Simulation summary

ωB97M-V//ωB97X-D3(BJ) predicts that the gas-phase ion-pair dissociation e⁻ + NbF$_{3}$ → NbF$_{2}$⁺ + F⁻ + e⁻ (remark: not checked against measurements; a ground state's spin is unsure) has a thermochemical threshold at 0 K of 10.31 eV.
B2GP-PLYP-D3(BJ)//ωB97X-D3(BJ) gives the gas-phase dissociative electron attachment e⁻ + Si(NMe2)3 → Si(NMe2)2 + NMe2⁻ (remark: not checked against measurements) a thermochemical threshold at 0 K of 1.56 eV.
PBE0-D3(BJ)//ωB97X-D3(BJ) gives the gas-phase dissociative electron attachment e⁻ + WCp2H2 → WCp2H + H⁻ (remark: not checked against measurements) a thermochemical threshold at 0 K of 2.43 eV.
PBE0-D3(BJ)//ωB97X-D3(BJ) gives the gas-phase dissociative electron attachment e⁻ + YHEt2 → YHEt⁻ + C2H5 (remark: not checked against measurements) a thermochemical threshold at 0 K of 1.93 eV.
CCSD(T)//ωB97X-D3(BJ) gives the gas-phase dissociative ionization e⁻ + CHF2CH2 → CH2=CF2 + H⁺ + 2 e⁻ (parent molecule: 2,2-difluoroethyl radical) (remark: not checked against measurements) a thermochemical threshold at 0 K of 15.11 eV.
PBE0-D3(BJ)//ωB97X-D3(BJ) predicts that the gas-phase dissociative ionization e⁻ + IF7 → IF6 + F⁺ + 2 e⁻ (remark: not checked against measurements) has a thermochemical threshold at 0 K of 18.67 eV.
B2GP-PLYP-D3(BJ)//ωB97X-D3(BJ) predicts that electron-impact ion-pair formation from gas-phase In(SH) giving In⁺ + SH⁻ (remark: not checked against measurements) has a thermochemical threshold at 0 K of 6.79 eV.
B2GP-PLYP-D3(BJ)//ωB97X-D3(BJ) gives the gas-phase ion-pair dissociation e⁻ + CClBrI$_{2}$ → CBrI$_{2}$⁺ + Cl⁻ + e⁻ (remark: not checked against measurements) a thermochemical threshold at 0 K of 6.75 eV.
B2GP-PLYP-D3(BJ)//ωB97X-D3(BJ) gives the gas-phase dissociative electron attachment e⁻ + SbHMe → SbH⁻ + CH3 (remark: not checked against measurements) a thermochemical threshold at 0 K of 0.98 eV.
r2SCAN-D4//ωB97X-D3(BJ) predicts that the gas-phase dissociative ionization e⁻ + MgH(NEtMe) → Mg(NEtMe) + H⁺ + 2 e⁻ (remark: not checked against measurements) has a thermochemical threshold at 0 K of 16.46 eV.
ωB97M-V//ωB97X-D3(BJ) predicts that the gas-phase dissociative electron attachment e⁻ + BHMeCl → BMeCl⁻ + H (remark: not checked against measurements) has a thermochemical threshold at 0 K of 3.80 eV.
CCSD(T)//ωB97X-D3(BJ) gives the gas-phase dissociative electron attachment e⁻ + ReH3 → ReH2⁻ + H (remark: not checked against measurements; a ground state's spin is unsure) a thermochemical threshold at 0 K of 1.17 eV.
PBE0-D3(BJ)//ωB97X-D3(BJ) predicts that the gas-phase dissociative ionization e⁻ + Si(NMe2) → Si⁺ + NMe2 + 2 e⁻ (remark: not checked against measurements) has a thermochemical threshold at 0 K of 12.06 eV.
B2GP-PLYP-D3(BJ)//ωB97X-D3(BJ) predicts that the gas-phase DEA reaction MnH(CO)₃ + e⁻ → Mn(CO)₃⁻ + H (remark: not checked against measurements; a ground state's spin is unsure; spin-contaminated) has a thermochemical threshold at 0 K of 2.02 eV.
ωB97M-V//ωB97X-D3(BJ) predicts that the gas-phase dissociative ionization e⁻ + SnF(dmamp) → SnF + dmamp⁺ (rearranged) + 2 e⁻ (dmamp: 1-dimethylamino-2-methyl-2-propoxo) (remark: not checked against measurements) has a thermochemical threshold at 0 K of 8.98 eV.
PBE0-D3(BJ)//ωB97X-D3(BJ) predicts that the gas-phase dissociative ionization e⁻ + TiCl2(OEt) → TiCl(OEt) + Cl⁺ + 2 e⁻ (remark: not checked against measurements) has a thermochemical threshold at 0 K of 17.68 eV.
ωB97M-V//ωB97X-D3(BJ) gives the gas-phase dissociative ionization e⁻ + Hf(MeCp)Me(OMe) → HfMe(OMe) + MeCp⁺ + 2 e⁻ (remark: not checked against measurements; a ground state's spin is unsure) a thermochemical threshold at 0 K of 12.36 eV.
PBE0-D3(BJ)//ωB97X-D3(BJ) gives the gas-phase dissociative electron attachment e⁻ + AlMe2(OH) → AlMe2 + OH⁻ (remark: not checked against measurements) a thermochemical threshold at 0 K of 3.79 eV.
ωB97M-V//ωB97X-D3(BJ) gives the EI fragmentation pathway YBr + e⁻ → Y⁺ + Br + 2e⁻ (gas phase) (remark: not checked against measurements; includes a large, rough spin-orbit shift; a ground state's spin is unsure; spin-contaminated) a thermochemical threshold at 0 K of 10.61 eV.
ωB97M-V//ωB97X-D3(BJ) predicts that the Cl-loss channel forming ReO⁻ in DEA to gaseous ReOCl (remark: not checked against measurements) has a thermochemical threshold at 0 K of 3.12 eV.
r2SCAN-D4//ωB97X-D3(BJ) predicts that the gas-phase dissociative electron attachment e⁻ + InMe3 → InMe2⁻ + CH3 (remark: not checked against measurements) has a thermochemical threshold at 0 K of 1.25 eV.
r2SCAN-D4//ωB97X-D3(BJ) gives the gas-phase dissociative ionization e⁻ + Mo(allyl)(CO) → Mo(allyl) + CO⁺ + 2 e⁻ (remark: not checked against measurements; a ground state's spin is unsure) a thermochemical threshold at 0 K of 15.68 eV.
r2SCAN-D4//ωB97X-D3(BJ) gives the electron-attachment-induced cleavage of vapor-phase PH$_{2}$(SiH$_{3}$) into neutral PH(SiH$_{3}$) and the atomic hydrogen anion (remark: not checked against measurements) a thermochemical threshold at 0 K of 2.65 eV.
PBE0-D3(BJ)//ωB97X-D3(BJ) gives the gas-phase dissociative ionization e⁻ + In(OiPr)3 → In(OiPr)2⁺ + OiPr + 2 e⁻ (remark: not checked against measurements) a thermochemical threshold at 0 K of 9.75 eV.